Computed values

With HSE03, we obtain for Ti2Te (#194) an electronic DOS in a window of about ±0.2 eV centered on the Fermi energy of 0.547 states/eV per atom.
With vdW-DF2, we obtain for ZnAu2Ga (P63/mmc) (at 10 GPa) an electronic DOS in a window of about ±0.2 eV centered on the Fermi energy of 0.259 states/eV per atom.